| formula | system | theory | remark | result |
|---|---|---|---|---|
| amorphous-phase InGaZnO$_{4}$ | O atom (bonded to 1 In, 1 Ga and 2 Zn at 1.81 to 2.58 Å), quenched, defect-free, sample ID 3 | HSE06 on r2SCAN geometries | such values missed their lab check; a learned potential made the glass | ¹⁷O quadrupolar coupling constant C_Q -3.56 MHz |
| amorphous SiBCN containing 8 atomic percent hydrogen (modeled as Si$_{28}$B$_{24}$N$_{54}$C$_{8}$H$_{10}$) | reaction B-N + NH3 → B-NH2 + H-N of one molecule with one B-N bond, at one 1.51 Å bond picked for a low product, with the attacked B bonded to 3 N, and the leaving N to 1 B and 2 Si at angles of 96° and 105° to the bond, in the product | r2SCAN+rVV10 | the glass is a bond-switching model | B–N distance (attacked atom to leaving atom) 3.45 angstrom; internuclear distance r between the attacked boron and the nitrogen of the attacking molecule 1.41 angstrom; N–H distance (N from the molecule, H the transferred atom) 4.59 angstrom; internuclear distance r from the migrating H to the leaving-group N 1.01 angstrom |